Relaxed structures from a DFT study of the gas-phase abstraction Ti(N(CH3)2)2Cl2 + H → Ti(N(CH3)2)2Cl + HCl

They can include metastable forms and fragments. Learned potentials proposed many of the starting structures.

An intermediate (4 C, 2 Cl, 13 H, 2 N and 1 Ti atoms, doublet), relaxed in ωB97X-D3(BJ):
22
pbc="F F F"
Ti 0.51 0.372 0.38
C -1.652 1.479 1.918
H -0.779 2.107 2.164
H -2.005 1.025 2.863
H -2.449 2.149 1.541
N -1.292 0.468 0.94
C -2.381 -0.426 0.61
H -2.781 -0.927 1.513
H -3.221 0.109 0.126
H -2.041 -1.214 -0.081
C 0.221 -1.295 -2.091
H 0.469 -0.929 -3.105
H 0.327 -2.397 -2.099
H -0.839 -1.059 -1.906
N 1.063 -0.682 -1.086
C 2.482 -0.897 -1.311
H 2.738 -1.973 -1.298
H 2.808 -0.482 -2.285
H 3.076 -0.41 -0.52
Cl 1.621 2.666 0.199
Cl 2.014 0.354 2.254
H 2.111 1.965 1.273

The reactants' complex (4 C, 2 Cl, 13 H, 2 N and 1 Ti atoms, doublet), relaxed in ωB97X-D3(BJ):
22
pbc="F F F"
Ti -0.869 0.916 -0.151
C 1.91 -0.203 0.733
H 2.116 -0.606 1.741
H 2.856 0.2 0.33
H 1.563 -1.017 0.085
N 0.902 0.827 0.826
C 1.304 1.998 1.576
H 2.287 2.371 1.242
H 0.558 2.799 1.469
H 1.366 1.738 2.648
C -1.206 -1.097 -2.237
H -2.194 -1.549 -2.438
H -1.114 -0.185 -2.842
H -0.426 -1.811 -2.558
N -1.061 -0.781 -0.826
C -1.182 -1.921 0.068
H -1.075 -1.601 1.115
H -0.404 -2.676 -0.151
H -2.17 -2.403 -0.04
Cl -1.819 2.403 -1.532
Cl -1.973 1.184 1.816
H 0.628 1.414 -0.873
